Calculated properties

When the Mn–vacancy complex (MnGa–VGa) in GaN (charge +1, spin 2, about C1 symmetry, nucleus: Ga with 4 N at 1.93 to 1.97 Å, 6.1 Å from the atom with the most spin) is calculated with DD-PBE0 on HSE06 geometries (remark: a state with opposed spins is lower; the ground state is unsure), the quadrupole coupling eQVzz/h of ⁶⁹Ga is 14.5 MHz and the net spin on the atom (in its Voronoi cell) is -0.006 electrons.
We ran r2SCAN on HSE06 geometries on C on O's site next to Mg on Ga's site in β-Ga2O3 in C2/m (charge 0, spin 1/2, on the O site with 3 Ga at a mean 1.91 Å and the Ga site with 6 O at a mean 2.00 Å, about C1 symmetry, nucleus: Ga with 3 O at 1.83 to 1.89 Å and 1 C at 1.93 Å, 1.93 Å from the atom with the most spin) and found that its quadrupole coupling eQVzz/h of ⁶⁹Ga is -42.4 MHz and its net spin on the atom (in its Voronoi cell) is 0.012 electrons.